## 3C-SiC in F-43m, no. 216, Cr atom occupying a Si lattice site (Cr<sub>Si</sub>), 3C polytype, charge +1, spin 1/2, about D2d symmetry, nucleus: Cr with 4 C at 1.89 to 1.90 Å, part of the defect and with the most spin
HSE06 results
remark: transition-metal guests' couplings missed their lab check; the orbital term is left out, and may be large
⁵³Cr A-tensor principal component of smallest magnitude: -7.22 MHz
intermediate-magnitude principal HFCC A<sub>ii</sub>(⁵³Cr): -7.22 MHz
largest-magnitude principal value of the ⁵³Cr hyperfine tensor: 63.4 MHz
core-polarization contribution to the ⁵³Cr isotropic hyperfine constant: 70.2 MHz